Computed values

* W(110)-(2×1)-O with O in threefold hollows at half-monolayer coverage, band of the rock of CH3 bonded to Si (mixed with the antisymmetric Si-C stretch of CH3 bonded to Si; the 3rd highest in wavenumber of 3 such; 3 modes per cell) at the reacting site after the step SiMe3(NMe2) → SiMe3* + NMe2*, cell area 1.1 nm²: rev-vdW-DF2 (remark: such values missed their lab check in r2SCAN+rVV10; the product may have lower forms) harmonic wavenumber (intensity-weighted mean) 665 cm-1
* α-cristobalite SiO2(101) surface with 4.9 single silanol groups per nm², band of the antisymmetric deformation of CH3 bonded to O (4 modes per cell) at the reacting site after the step O-Hf(OMe)3* → O-HfH(OMe)2* + H2C=O (earlier: Hf(OMe)4 monomer binds at O-H and loses OMe as MeOH), cell area 1.6 nm²: r2SCAN+rVV10 (remark: such values missed their lab check in r2SCAN+rVV10; the product may have lower forms) harmonic wavenumber of the band's lowest mode 1483 cm-1, harmonic wavenumber of the band's highest mode 1494 cm-1